{"compound": "WSi2O6", "space_group": "C2/c", "method": "a search for hops corrected in HSE06 (with a learned potential, which alone relaxed some or all structures)", "remark": "here with no correction for the supercell's size", "migration barrier for interstitial Cu along the easiest path, by HSE06 [eV]": 0.55}